First-principles data

TPSS predicts that HfZr₃V₂Re₆ (P3m1) (remark: doubtful: it includes the strain energy of another functional's geometry) has an energy of mixing from Hf2VRe3 and Zr2VRe3 in the P63/mmc structure of 0.137 meV/atom.